- boron nitride (space group P$\bar{6}$m2, no. 187), uniaxially strained by +1.5% along [0001], zero transverse strain: r2SCAN+rVV10 mean nearest-neighbor separation 1.444 Å, shortest B–neighbor distance in the first coordination shell 1.444 Å, d$_{max}$ from B to its first coordination shell 1.444 Å